When a Ga atom (neighbours O at 1.82, 1.86, 1.86 and 1.87 Å; nearest metal Ga at 3.11 Å; 4.95 Å from the defect) at an O vacancy holding one H (charge 0; as H on metal; the missing O was bonded to 3 Ga; nearest metals Ga at 1.1 Å, Ga at 1.8 Å, Ga at 3.0 Å, Ga at 3.5 Å and Ga at 3.7 Å) in amorphous Ga2O3 is calculated with LAK on r2SCAN geometries (remark: not checked against measurements; a learned potential made the glass; the isotropic part lacks core polarization; this form is never the stable one in HSE06), the Ga-69 isotropic HFCC is 11.6 MHz, the principal ⁶⁹Ga hyperfine coupling constant of smallest magnitude is 10.9 MHz, the intermediate-magnitude ⁶⁹Ga A-tensor principal component is 11.1 MHz and the principal value of A(⁶⁹Ga) with the largest magnitude is 12.7 MHz.

We ran LAK on r2SCAN geometries on a Ga atom (neighbours O at 1.81, 1.81 and 1.87 Å; nearest metal Zn at 2.82 Å; 1.55 Å from the defect) with the most spin in its sphere at an O vacancy (charge +1; the missing O was bonded to 2 In, 1 Ga and 1 Zn; nearest metals Ga at 1.5 Å, Zn at 2.0 Å, In at 2.1 Å, In at 2.6 Å and Zn at 3.3 Å) in InGaZnO<sub>4</sub> (amorphous, quench rate = 3 K/ps) (remark: not checked against measurements; a learned potential made the glass; the isotropic part lacks core polarization; this form is never the stable one in HSE06) and found that its Ga-69 isotropic HFCC is 1118 MHz, its principal ⁶⁹Ga hyperfine coupling constant of smallest magnitude is 1060 MHz, its intermediate-magnitude ⁶⁹Ga A-tensor principal component is 1061 MHz and its principal value of A(⁶⁹Ga) with the largest magnitude is 1233 MHz.